Simulation summary

monoclinic hafnium dioxide (P2<sub>1</sub>/c), complex of a Si-on-Hf substitution and a N-on-O substitution (Si<sub>Hf</sub>–N<sub>O</sub>), lowest-energy configuration for each charge state
functional: DD-r2SCAN
remark: not checked against measurements
charge-state transition level (2+/3+) referenced to the VBM: 2.42 eV
∂(ε(+3/+2) − E<sub>VBM</sub>)/∂P: 29 meV/GPa
pressure coefficient of E<sub>C</sub> − ε(+3/+2): -22 meV/GPa

beta-Si3N4 (P63/m), Nb on Si's site, net spin 0 μB at charge +1 and 1 μB at charge 0
functional: HISS
remark: this method missed its lab check
charge-state transition level (0/+) referenced to the VBM: 2.87 eV
charge-state transition level (0/+) under the CBM: 3.75 eV

3C-SiC (F-43m), vacancy of C next to a vacancy of C, in its lowest form at each charge
functional: r2SCAN meta-GGA
remark: not checked against measurements
charge-state transition level (0/+) referenced to the VBM: 1.43 eV
∂(ε(+1/0) − E<sub>VBM</sub>)/∂P: 5 meV/GPa
pressure coefficient of E<sub>C</sub> − ε(+1/0): -8 meV/GPa

diamond cubic Si (Fd-3m), N on Si's site next to interstitial C, in its lowest form at each charge
functional: HSE06 hybrid DFT
charge-state transition level (-/0) referenced to the VBM: 0.97 eV
∂(ε(0/-1) − E<sub>VBM</sub>)/∂P: -15 meV/GPa
pressure coefficient of E<sub>C</sub> − ε(0/-1): -3 meV/GPa